DFT results

pristine RuAl(110), ordered monolayer of the amine C10H6F17N (R-NH2 → RNH2*, R = 1H,1H,2H,2H-perfluorodecyl), areal density 2.66 nm⁻², 1-molecule supercell by rev-vdW-DF2 (remark: this kind of calculation missed its lab check; r2SCAN+rVV10's magnetism here may be an artefact; such tilts were far too large) -> off-normal tilt of the molecular chains 50 °
amorphous In-Zn mixed oxide with a molar In-to-Zn ratio of 1:2, In atom (bonded to 5 O; to 6 O without the defect; 2.28 Å from the defect) at an O vacancy holding one H (charge -1; as H on metal; the missing O was bonded to 1 In and 3 Zn; nearest metals Zn at 1.9 Å, Zn at 2.1 Å, In at 2.3 Å, Zn at 2.4 Å and Zn at 2.8 Å) by LAK on r2SCAN geometries (remark: such values missed their lab check, which had only other elements; a learned potential made the glass; it may ionize in a larger cell; metals trap two of the electrons, and in HSE06 such forms are almost never as stable as charge +1) -> C_Q(¹¹⁵In) 311 MHz
O at an interstitial site in amorphous InGaZnO₄ formed by cooling at 270 K/ps, at a site where it rests at charge 0 as a peroxide ion, with O bonded to Zn at 2.00 Å, In at 2.09 Å, and O bonded to In at 2.12 Å, Zn at 2.27 Å, Zn at 2.32 Å by HSE06 (relaxed in HSE06) (remark: a learned potential made the glass; not checked against measurements, and a related check on crystals missed; one site in one model; includes a lasting rearrangement of the glass) -> effective electron correlation energy (U) 0.28 eV
subsurface interstitial H in stepped Ir(211), H adlayer at 15.1 at./nm² (11 at./cell), most weakly held atom buried at its energetically preferred site no more than 2.15 Å down, rest of the layer still on the surface by rev-vdW-DF2 -> Δz of H from the topmost clean-surface atoms (positive outward) -1.76 Å, closest hydrogen–iridium contact distance 1.78 Å, d(H–H) to the nearest other atom of the adlayer 2.82 Å, H Bader charge -0.04 e
amorphous Ga-Zn mixed oxide with a molar Ga-to-Zn ratio of 2:1, O atom (bonded to 2 Ga and 1 Zn; 2.90 Å from the defect) at interstitial H (charge -1; as H on metal; nearest metals Zn at 1.7 Å, Zn at 1.7 Å, Ga at 2.5 Å, Ga at 3.1 Å and Ga at 3.3 Å) by r2SCAN (remark: such values missed their lab check; a learned potential made the glass; usually not the lowest form at this charge; includes a lasting rearrangement of the glass) -> ¹⁷O NMR quadrupolar coupling parameter C_Q 5.61 MHz, η (EFG) 0.28
one Mg atom adsorbed on Si(111) with each topmost Si atom capped by a single H by HSE06+D3(BJ)//r2SCAN+rVV10 (remark: the same calculation in r2SCAN+rVV10 missed its lab check on metal adatoms) -> ΔE_ads from the free atom (negative = exothermic) -0.293 eV
wurtzite GaN co-doped with Zn (8.33% of cation sites) and Zr (8.33% of cation sites), (0001) film, in-plane biaxial strain +2%, a single quasi-random Ga₄₀Zn₄Zr₄N₄₈ configuration by LDA (remark: the same calculation in r2SCAN+rVV10 missed its lab check) -> ε∞ (E ⊥ c) 6.27, εzz^∞ (z ∥ c) 6.41
HfZrO₄ (HZO) [Pc, #7], (Hᵢ–La_Zr) defect complex, polar orthorhombic phase, Hf and Zr in alternate (001) planes, charge +1, spin 1/2, about C1 symmetry, nucleus: Hf with 7 O at 2.01 to 2.28 Å, 4.01 Å from the atom with the most spin by r2SCAN on HSE06 geometries (remark: a lower, rearranged state exists; the isotropic part lacks core polarization) -> Hf-177 isotropic HFCC 13.6 MHz, ¹⁷⁷Hf anisotropic hyperfine parameter b (A∥ = a + 2b) 5.01 MHz
non-crystalline In–Ga–Zn oxide with [In]:[Ga]:[Zn] = 2:3:1, O atom (neighbours Ga at 1.80 Å (which has 4 O), Ga at 1.86 Å (5 O)), defect-free quenched configuration #4, spectral broadening 1 eV, measured ZnO peak used as the energy calibration standard by r2SCAN with a full core hole (remark: not checked against measurements; a learned potential made the glass) -> O K-edge absorption cross section at the 1st of 4 peaks 1.07 Mb, peak absorption cross section at the oxygen K edge (2nd peak out of 4) 0.86 Mb, maximum cross-section of the 3rd of 4 peaks in the O K-edge absorption spectrum 0.65 Mb, O K-edge absorption cross section at the 4th of 4 peaks 0.38 Mb
reaction 3 Ni(s) + O3(g) → 3 NiO(s) by optB88-vdW//rev-vdW-DF2 (remark: not checked against measurements) -> ΔE_rxn (electronic) -6.46 eV, reaction free energy ΔG(T = 200 °C, pi = 1 bar for each gas) -5.53 eV, reaction free energy ΔG(T = 300 °C, pi = 1 bar for each gas) -5.34 eV, reaction free energy ΔG(T = 400 °C, pi = 1 bar for each gas) -5.16 eV
GaAs (F-43m) with 6.25% of the Ga atoms replaced by Hg (1.4×10²¹ cm⁻³), r2SCAN cell size and shape kept as before doping, periodically spaced neutral dopants, local point group -43m by r2SCAN (remark: not checked against measurements) -> mean radius R1 of the first coordination shell of Hg 2.580 Å, Hg off-centering distance 0.00 Å, mean nearest-neighbour distance at the substitution site in the pristine host 2.454 Å
non-crystalline In–Ga–Zn oxide with [In]:[Ga]:[Zn] = 3:1:2, O atom (neighbours Ga at 1.83 Å (which has 4 O), In at 2.11 Å (5 O), Zn at 2.18 Å (4 O), In at 2.33 Å (6 O); 1.65 Å from the defect) at an O vacancy (charge +2; the missing O was bonded to 1 In, 2 Ga and 1 Zn; nearest metals Zn at 2.2 Å, Ga at 2.3 Å, Ga at 2.4 Å, In at 2.5 Å and Zn at 3.4 Å) by LAK ΔSCF on r2SCAN geometries (remark: not checked against measurements; a learned potential made the glass; without the cell's charged background, about 0.2 eV higher per unit of positive charge) -> O 1s core-level binding energy shift relative to the O average in the defect-free film 0.75 eV
hydroxylated α-Al2O3(0001), with 15.3 bridging OH per nm², band of the Mo-F stretch of F bonded to Mo (mixed with the Al-O stretch of OH bonded to two Al; one mode per cell) at the reacting site before the step O-H* + (O)2MoF4* → (O)3MoF3* + HF (earlier: MoF6 binds at O-H and loses F as HF, then the grafted group loses F as HF to another O-H), 1.4 nm² cell by PBEsol -> bond length averaged over the stretching bonds 1.910 Å
reaction Mo(N(CH3)2)4(NH)* + H* → Mo(N(CH3)2)3(NH)* + HN(CH3)2* on Mo/N-terminated β-Mo2N(001) by harmonic transition-state theory on optB88-vdW//rev-vdW-DF2 (remark: the same calculation in rev-vdW-DF2 missed its lab check on barriers) -> log10 of the site-normalized forward rate constant in s⁻¹ at unit coverages, 200 °C -0.3, log10 of the site-normalized forward rate constant in s⁻¹ at unit coverages, 300 °C 2.2, log10 of the site-normalized forward rate constant in s⁻¹ at unit coverages, 400 °C 3.9, log10 kb (s⁻¹ per site, unit coverages) at 300 °C -6.4
added gallium atom in amorphous SiO₂ of low density, q = +1, EF = Eg/2 above the VBM, average of the lowest-energy sites of all cells by HSE06 on r2SCAN geometries (remark: not checked against measurements; the glass is a bond-switching model) -> solution energy relative to a free Ga atom -1.98 eV
Si₃H₈_ad → SiH₃SiH₂_ad + SiH₃_ad on Ni-precovered NiSi₂(111) (Si-term., 15.6 Ni_ad/nm²), in-plane cell area 1.15 nm² by RPBE//rev-vdW-DF2 (remark: the barrier may be far too high, as the path may not begin at the reactant's lowest pose; the saddle is mainly another motion than the bond's breaking) -> reverse reaction barrier with respect to separately adsorbed products 1.75 eV, energy of the activated complex relative to the reactant in the gas phase -1.07 eV